Calculated properties

Crystal & Space group & Case & experiment & Functional & Remark & Result \\
\hline
Na3LiB4O8 & P1 & - & - & SevenNet-l3i5 (machine-learned potential) & - & K0 42 GPa \\
GeSi3O8(010) surface & Immm, no. 71 & film thickness 9.0 Å & - & HSE06@PBE & - & ionization potential 9.1 eV \\
reidite-type hafnium silicate(001) surface & - & film thickness 7.9 Å & - & RPBE & - & ionization potential 7.2 eV \\
WMoO6 & Pmc2_1, no. 26 & - & - & rev-vdW-DF2 & - & average electron effective mass 0.80 m_0 \\
ZrTi(10-10) surface & P-3m1, no. 164 & film thickness 10.5 Å & - & PET-MAD-S 1.6 (machine-learned potential) & - & specific surface energy 1.8 J/m² \\
In2Ga3As5 & Cm, no. 8 & point defect Cu_i×, 30-atom supercell, referenced to the pure elements & - & PET-MAD-S 1.6 (machine-learned potential) & - & ΔEf 1.4 eV \\
Ni3Bi4 & C2/m, no. 12 & - & - & MACE-MPA-0 (machine-learned potential) & - & enthalpy of formation 0.0 eV per atom \\
gallium arsenide & - & - & band gap 1.43 eV (zincblende) & PBE+D3(BJ) & doubtful: the gap is so narrow that the bands may be crossed or inverted & theoretical minimum vertical band gap 0.044 eV \\